We ran rev-vdW-DF2 on TiHF/TiN(100) with mixed N/Ti termination and found that its d_min(Ti–N), adsorbate Ti to surface N is 1.85 Å, its shortest adsorbate-surface Ti-Ti bond length is 2.89 Å, its d_min(F–Ti), adsorbate F to surface Ti is 2.21 Å, its d_min(H–Ti), adsorbate H to surface Ti is 1.97 Å, its length of the Ti–F bond in the adsorbed state is 1.91 Å and its length of the Ti–H bond in the adsorbed state is 1.88 Å.